First-principles data

## TiTa [#164], superlattice with 4/4 periodicity
vdW-DF3-opt1 results
volume: 17 Å³ per atom

## ZnCdTi2O6 [R3], 1 + 1 superlattice
BEEF-vdW results
calculated band gap: 2.9 eV

## C15 Mn₂Zr [#227]
DFT (LDA) results
remark: doubtful
volume: 13 Å³ per atom

## YSi₃ [#63]
r2SCAN+SOC results
density of states within about 0.4 eV of the Fermi level: 0.321 states/eV per atom